otherwise H-covered Si(001)-2×1, band of the Si-H stretch of SiH bonded to Ge and two Si (one mode per cell) at the reacting site after the step SiH4(g) → SiH3* + H* (at the two atoms of one dimer (bare Si and bare Ge)), 2.4 nm² cell by rev-vdW-DF2 (remark: the product may have lower forms) => harmonic vibrational frequency 2075 cm^-1
a-SiO2 terminated by OH at an areal density of 4.1 nm⁻², band of the symmetric N-C stretch of CH3 bonded to N (mixed with the rock of CH3 bonded to N; one mode per cell) at the reacting site after the step O-H* + SiMe3(NMe2) → O-SiMe2(NMe2)* + CH4, cell covering 1.5 square nanometres by rev-vdW-DF2 (remark: such values missed their lab check in r2SCAN+rVV10; one small patch, and a learned potential made the glass; the product may have lower forms) => harmonic vibrational frequency 912 cm^-1